crystal  symmetry  system  theory  remark  result
interstitial O2 in a-InGaZnO4 (cooling rate 270 K/ps)  -  site bordering a void, molecular O2 with S = 1 for q = 0, O–In bond length 2.57 Å, other O without metal bonds  DFT-HSE06  a learned potential made the glass; not checked against measurements, and a related check on crystals missed; one site in one model  E_c − ε(-2/0) 0.52 eV; E_c − ε(-1/0) 0.77 eV; E_c − ε(-2/-1) 0.27 eV
non-polar orthorhombic (Pbcn) HfO2  -  clamped to the polar phase's (011) plane at +1% biaxial strain, in its own lowest orientation  DFT-r2SCAN  not checked against measurements  shortest lattice parameter of the pseudocubic cell 4.863 Å; intermediate pseudocubic lattice parameter 5.299 Å; largest pseudocubic lattice parameter 5.593 Å
tetragonal ZrO2  -  Mn in an interstitial position  DFT-HSE06  a lower state may be missing; less sure for a partly filled d or f shell; the host's gap may be too narrow; this method missed its lab check  ε(+2/+3) − E_v 2.94 eV; E_c − ε(+2/+3) 2.80 eV; ε(+1/+2) − E_v 4.19 eV; E_c − ε(+1/+2) 1.55 eV; ε(0/+1) − E_v 4.66 eV; E_c − ε(0/+1) 1.08 eV
O2* → 2 O* on Rh(111)  -  -  harmonic transition-state theory on RPBE//rev-vdW-DF2  -  log10(k_f/s⁻¹) at 200 °C 12.0; log10(k_f/s⁻¹) at 300 °C 12.2; log10(k_f/s⁻¹) at 400 °C 12.3; log10 of the backward rate constant in site⁻¹ s⁻¹ at 300 °C and unit coverages -10.0; log10 of the reaction probability per incident gas molecule at 300 °C 0.0
dissociative attachment process e + ReOF2 → O + ReF2⁻ in the gas phase  -  -  r2SCAN-D4//ωB97X-D3(BJ)  not checked against measurements  thermodynamic threshold (T = 0 K) 5.45 eV
wurtzite CdS  -  substitutional Si on the S site  DFT-HSE06  -  ε(+2/+4) − E_v 0.72 eV; E_c − ε(+2/+4) 1.51 eV; ε(0/+2) − E_v 1.20 eV; E_c − ε(0/+2) 1.02 eV; ε(-1/0) − E_v 1.58 eV; E_c − ε(-1/0) 0.64 eV
the gas-phase ion-pair formation e⁻ + Au(PH3) → Au⁻ + PH3⁺ + e⁻  -  -  r2SCAN-D4//ωB97X-D3(BJ)  not checked against measurements  thermodynamic threshold (T = 0 K) 8.59 eV
Ni  Fm-3m  diffusion of interstitial O, ferromagnetic, highest transition state on the 3D diffusion path, O with 4 Ni neighbors  RPBE  -  partial charge on oxygen from Bader analysis -0.96 e; O Bader volume 8.0 Å^3; O site moment, m(O) 0.16 Bohr magnetons; defect-induced change in the total magnetic moment -0.4 Bohr magnetons
Ir2P  Fm-3m  -  LAK  not checked against measurements; the lattice has imaginary phonons at 295 K in one or more functionals  spin-summed Fermi surface area 33.4 Å⁻²; average carrier speed at the Fermi level 12.0 ×10⁵ m/s; electronic density of states at the Fermi energy, N(E_F) 0.249 states/(eV atom)
N in place of O in a stack of (010) monoclinic HfO2 between (110) W electrodes  -  1.5 angstrom from the electrode's outer atomic plane at interface no. 1, bonding partners 1 Hf and 2 W, 9.4×10¹³ per square centimetre  LAK  one site in one model; the defect moves or rebonds away from this site; includes a wider rearrangement of the stack; only its sign was checked against measurements  ΔΦ_e, positive for increasing effective work function 0.08 eV
sapphire (Al2O3)  -  substitutional B on the Al site  DFT-HSE06  the host's gap may be too narrow  ε(0/+1) − E_v 0.93 eV; E_c − ε(0/+1) 7.18 eV; ε(-2/0) − E_v 6.98 eV; E_c − ε(-2/0) 1.13 eV
H interstitial near the nitrided SiO2/4H-SiC interface on the polar faces  -  1.2 Å into the amorphous SiO2 from interface 2, the C face, (000-1), of 4H-SiC against nitrided SiO2, bonded to 1 N at charge +1, bonded to 1 O at charge -1, Fermi level at the VBM of 4H-SiC, against H2 molecules  HISS  one site in one model; its depth differs with its charge; not checked against measurements  formation energy of the defect with charge q = +1 -1.95 eV
B at the Ru(0001)/β-Si3N4(0001) coincidence interface  -  minimum-energy interstitial site, 1 solute atom/1.58 nm², supercell matching 25:3 surface cells, rotation θ = 30°, ε(Si3N4) = 2.6%, 2.6%  DFT-r2SCAN  not checked against measurements; an idealized interface, with no sites tried inside the Si3N4  energy of the segregated solute minus that of the solute on an interstitial site in bulk Ru -1.84 eV
perovskite-type SrTiO3 in which barium replaces 3 of the strontium atoms in 4 formula units  -  lowest arrangement found, (111) film at +2% biaxial strain, space group Pm  r2SCAN+rVV10  not checked against measurements; for one orientation of the dopants  mean bond distance around Ba 2.846 Å; shortest Ba bond length 2.748 Å; effective number of neighbours coordinating barium 11.8; maximum deviation of barium from its ideal crystallographic position 0.13 Å; mean bond distance around Sr 2.800 Å; shortest Sr bond length 2.659 Å
MeOH adsorbed on bare TiN(111), ending in Ti  -  molecular adsorption, coverage 1.08 nm⁻²  vdW-DF2  the same calculation in r2SCAN+rVV10 missed its lab check; at best metastable, as a reacted form is lower in r2SCAN+rVV10  ΔE_ads (negative means binding) -0.86 eV
ZrO2:Sn (Pca2₁, Sn on 12.5% of cation sites)  -  zero external stress, random alloy modelled by one Zr28Sn4O64 SQS  r2SCAN+rVV10  -  average Born effective charge of Sn 4.58 e; average Born effective charge of Zr 5.34 e; average Born effective charge of O -2.62 e
dissociative electron attachment to gas-phase MoO2H2 yielding H⁻ and MoO2H  -  -  PBE0-D3(BJ)//ωB97X-D3(BJ)  not checked against measurements  thermodynamic threshold (T = 0 K) 2.31 eV
a-SiO2 (4.1 OH/nm²)  -  HfCl4 adsorbed on a full inhibitor layer of methanesulfonic acid (bound by MeSO3H + OH* → CH3SO3* + H2O; 3.4 per nm²), less one molecule per cell,, A = 1.45 nm² per cell  transition-state theory on r2SCAN+rVV10  not checked against measurements; one patch of a glass that a learned potential made; the slab has a lower form; with estimated vibrations  Arrhenius activation energy for molecular desorption (250 °C) 1.23 eV; log10 of the desorption prefactor of the molecularly adsorbed species in s⁻¹ at 250 °C 17.9; decadic logarithm of the molecular desorption rate constant in s⁻¹ at 150 °C 3.2; decadic logarithm of the molecular desorption rate constant in s⁻¹ at 250 °C 6.0; decadic logarithm of the molecular desorption rate constant in s⁻¹ at 350 °C 7.9
Ir(111) with a quarter monolayer of O adsorbed at fcc hollows in a (2×2) pattern  -  Si atom (bonded to 3 C and Cl) of intact adsorbed SiMe3Cl, surface coverage 0.98 nm⁻²  r2SCAN+rVV10  at best metastable, as a reacted form is lower  shortest Si-C bond distance 1.85 Å; largest bond length d(Si–C) 1.86 Å; Si-Cl bond distance 2.15 Å; vertical offset Δz from the highest non-H atom of the pre-adsorption surface 2.8 Å
bare Ru(0001)  -  bis(ethylcyclopentadienyl)ruthenium adsorbed on a full inhibitor layer of benzaldehyde (bound by benzaldehyde → C7H5O* + ½ H2; 2.5 per nm²), less one molecule per cell,, 1.57 nm² cell  r2SCAN+rVV10  -  nearest-neighbour distance from the molecule's H to surface Ru 2.86 Å; Δz of the precursor's Ru from the undisturbed layer's top heavy atom, positive above it 2.9 Å; net Bader charge on the adsorbed molecule -0.02 e
an adlayer of TiCp on Si-terminated C49-TiSi2(021) (axes a < c < b)  -  1.36 nm² cell  rev-vdW-DF2  not checked against measurements; lies above a mixture of thinner and denser layers in rev-vdW-DF2  adlayer formation energy per adsorbate at 3.7/nm², with bulk Ti, gaseous CH4 and gaseous H2 as reference states 3.77 eV
H + Cs system (two neutral atoms in free space)  -  pair energy minus the sum of the isolated-atom energies, lowest state found  scalar-relativistic Hartree-Fock  not checked against measurements  energy relative to the separated atoms at R = 1.2 Å 9.212 eV; energy relative to the separated atoms at R = 1.3 Å 6.894 eV; energy relative to the separated atoms at R = 1.4 Å 4.928 eV; energy relative to the separated atoms at R = 1.5 Å 3.453 eV; energy relative to the separated atoms at R = 1.6 Å 2.324 eV; energy relative to the separated atoms at R = 1.8 Å 0.776 eV
C  Fd-3m  interstitial C next to interstitial C, charge 0, atom: C with 3 C at 1.29 to 1.40 Å, part of the defect  HSE06 ΔSCF on r2SCAN geometries  such values missed their lab check  C 1s binding energy shift with respect to the pristine bulk -2.52 eV
clean Mo(110)  -  surface Mo atom (bonded to 10 Mo, and to Cl of the adsorbate; level with the adsorbate-free surface's top heavy atom; one of 8 alike) beside reacted WCl5 (split into ClW (on Mo) and 4 × Cl (on Mo)), surface coverage 0.89 nm⁻²  r2SCAN on r2SCAN+rVV10 geometries  other products may be lower  Bader atomic charge q(Mo) in the electronic ground state 0.15 e; final-state Bader charge of Mo, including the core-hole charge -0.28 e; peak-to-peak variation of the initial-state molybdenum 3d5/2 shift among like atoms 0.23 eV
Ge-doped wurtzite Zn0.67Mg0.33O with Ge on 2.08% of cation sites and charge-compensating vacancies on 2.08% of cation sites  -  zero external stress, random alloy modelled by one Zn30Mg16GeO48 SQS  DFT-PBEsol  not checked against measurements  low-frequency dielectric constant for E ⊥ c, clamped cell 8.19; low-frequency dielectric constant for E ∥ c, clamped cell 9.31
(110)-oriented ZnF2 surface  -  reaction Zn* + 2 F* + Al(CH3)3(g) → Zn vacancy + ZnF(CH3)(g) + AlF(CH3)2(g) at a top Zn atom (originally bonded to 5 F), surface area of 1.65 nm² per cell  RPBE//r2SCAN+rVV10  r2SCAN+rVV10 missed its lab check on which materials etch  energy of the overall reaction per atom removed 0.34 eV
Re  P63/mmc  dissolved Ag  PBEsol on r2SCAN geometries  the same calculation in r2SCAN missed its lab check on differences between solutes  Q_vac (equilibrium, from the most stable site) 5.10 eV
gas-phase dissociative attachment (e + IrO(OH)2 → OH + IrO(OH)⁻)  -  -  B2GP-PLYP-D3(BJ)//ωB97X-D3(BJ)  not checked against measurements  thermodynamic threshold (T = 0 K) 1.03 eV
AlHMe2 adsorbed on bare NiAl(110)  -  coverage 1.08 per nm², intact  r2SCAN+rVV10  partly dissociated, with a bond stretched by over 18%  adsorption-induced deformation energy of the surface 0.15 eV; adsorbate preparation energy 1.41 eV; interaction term of the adsorption energy, with adsorbate and surface in their deformed geometries -3.62 eV; adsorption energy contribution from nonlocal vdW correlation -0.33 eV
RuAl  Pm-3m  titanium replacing aluminum at the fault corresponding to the peak of the [001](110) GSFE curve  DFT-r2SCAN  not checked against measurements; the reference site may not be converged; this method probably overstates the magnetism; the straight path's top, though a path that relaxes sideways is lower  ΔE_seg (site adjacent to the fault plane, nearest position, negative = segregation favored) 0.567 eV; ΔE_seg (most favorable site near the fault, negative = segregation favored) -0.019 eV
clean W(110)  -  Cl atom (in Cl4Ta; bonded to Ta, and to W of the surface; one of 3 alike) of reacted TaCl5 (split into Cl4Ta (on W) and Cl (on W)), surface coverage 0.88 nm⁻²  r2SCAN on r2SCAN+rVV10 geometries  other products may be lower  Bader atomic charge q(Cl) in the electronic ground state -0.61 e; final-state Bader charge of Cl, including the core-hole charge -0.06 e; core-hole-induced increase in the adsorbate's Bader electron count (overestimates CT) 0.69; peak-to-peak variation of the initial-state chlorine 2p3/2 shift among like atoms 0.27 eV
H3O⁺-assisted hydrolysis of Sn(OH)3–OSn(OH)3 (a cluster mimicking SnO2) at the Sn–O bond in water  -  hydrolytic pathway, 1 M etchant, 4 added explicit waters  ωB97M-V/C-PCM//B3LYP-D4  this method missed its lab check; the metal has fewer neighbors than in many solids, so may react far more easily than its film; the metal may hold too few waters; ωB97M-V's barriers on metals are below measured ones; forms with a further bridge, which can be much lower, were left out  activation free energy at 25 °C (largest rise from the reactants or any earlier minimum) 37.4 kJ mol⁻¹; log10(k_Eyring/s⁻¹) per bond at 25 °C with 1 mol/L etchant 6.2